Calculated properties

AuScTe2 (space group R3m); PET-OMat-S (machine-learned potential); ΔE_f: -0.65 eV atom⁻¹
MnAg (space group R-3m), on the lattice of MnCu; DFT (PBEsol); magnetic moment: 0.18 μ_B/atom